BaPdPtGa2 (I-4m2) by DFT-r2SCAN → ε2 at 3 eV excluding the intraband (Drude) term 8.6, ε2 at 5 eV excluding the intraband (Drude) term 5.3
CoMoTi6 (I4/mmm) by DFT-r2SCAN (remark: With all its spins parallel, the crystal lies 18 meV per spin above this order in r2SCAN, which is far more than in the model. So its spins don't follow the model, and none of these values can be relied on) → ⟨μ_spin(Co)⟩ within atomic spheres 1.24 μ_B
Sn4PtNiCa2 (Amm2) by DFT-r2SCAN (remark: metallic, and in good metals electrons carry most of the heat) → Pugh's ratio B/G 2.29, longitudinal sound velocity 3.79 km s⁻¹, shear sound velocity 1.99 km s⁻¹, mean sound speed 2.23 km s⁻¹, T_Debye 235 K, minimum lattice thermal conductivity 0.54 W/(m K)
C9H7NO4 (P21) by r2SCAN+rVV10 → hole mass 2° off the a-axis 2.7 m_0, hole effective mass at 2° from the c* axis 48 m_0
C18H18Eu2N2O22 (P-1) by r2SCAN+rVV10 → ⟨V_Bader⟩(N) 13.2 Å^3, ⟨V_Bader⟩(H) 3.0 Å^3, ⟨V_Bader⟩(Eu) 14.3 Å^3, ⟨V_Bader⟩(C) 7.5 Å^3, ⟨V_Bader⟩(O) 16.0 Å^3
cyanobenzene (C7H5N) (Pc) by r2SCAN+rVV10 → E_above_hull 366 meV/atom, E_coh per atom 5.21 eV/atom, density ρ 1.31 g cm⁻³
LaSr2Ba3Te6 (C2/m) by r2SCAN+rVV10 → nearest-neighbour bond length d(La–Te) 3.27 Å, nearest-neighbour bond length d(Sr–Te) 3.32 Å, nearest-neighbour bond length d(Ba–Te) 3.45 Å
La8Ge3AsTe4 (R-3m) by r2SCAN+rVV10 → average partial charge on lanthanum by Bader partitioning 1.58 e, average partial charge on germanium by Bader partitioning -1.88 e, average partial charge on arsenic by Bader partitioning -1.75 e, average partial charge on tellurium by Bader partitioning -1.32 e
ZnY2BaO5 (Pnma) by DFT-r2SCAN → elastic tensor component C11 246 GPa, elastic tensor component C12 71.5 GPa, elastic tensor component C13 100 GPa, elastic tensor component C22 301 GPa, elastic tensor component C23 70.1 GPa, elastic tensor component C33 216 GPa
Cu3Pd2La (P6/mmm) by DFT-r2SCAN → ε2 at 0.5 eV excluding the intraband (Drude) term 112, ε2 at 0.75 eV excluding the intraband (Drude) term 91, ε2 at 1 eV excluding the intraband (Drude) term 51, ε2 at 1.25 eV excluding the intraband (Drude) term 26, ε2 at 1.5 eV excluding the intraband (Drude) term 18, ε2 at 2 eV excluding the intraband (Drude) term 16
AlVO4 (C2/m) by DFT-r2SCAN → magnitude of CQ(V) 3.01 MHz, highest ν_NQR(V) 0.626 MHz
Au2YLaGe2 (P3m1) by DFT-r2SCAN → elastic tensor component C11 182 GPa, elastic tensor component C12 78.1 GPa, elastic tensor component C13 64.1 GPa, elastic tensor component C33 102 GPa, elastic tensor component C44 49.3 GPa, elastic tensor component C14 5.0 GPa
C11H7Cl2NS (P21) by r2SCAN+rVV10 → formation energy per atom 0.0 eV/atom
RbIrP2O8 (R-3) by DFT-r2SCAN → ⟨V_Bader⟩(Rb) 28.0 Å^3, ⟨V_Bader⟩(Ir) 11.0 Å^3, ⟨V_Bader⟩(P) 2.9 Å^3, ⟨V_Bader⟩(O) 15.4 Å^3
FeCa2SrH8 (P-3m1) by r2SCAN shifted to the HSE06 gap → refractive index at 589 nm (E ⊥ c) 1.96, refractive index along the c axis at 589 nm 1.92
BeCs2Te2 (Ibam) by r2SCAN + spin-orbit coupling → VB spin splitting 0.00 meV, valence-band linear Rashba/Dresselhaus spin-splitting coefficient 0.00 eV Å, spin-orbit-induced spin splitting in the conduction band 0.00 meV, k-linear conduction-band spin-splitting coefficient 0.00 eV Å